First-principles data

We ran PBEsol ΔSCF on r2SCAN+rVV10 geometries on a surface Hf atom (bonded to 7 O; 1.6 Å below the adsorbate-free surface's top heavy atom) beside reacted HF (split into F (on Hf) and H (on O)) on hydroxylated monoclinic HfO$_{2}$($\bar{1}$11) surface (2.3 terminal OH/nm², 2.3 bridging OH/nm²) (adsorbate coverage of 0.76 per nm²) (remark: its lab check passed, but had no case like this; other products may be lower; less sure for a transition metal in a compound) and found that its ΔE$_{B}$(Hf 4f7/2) relative to the substrate line is 0.29 eV.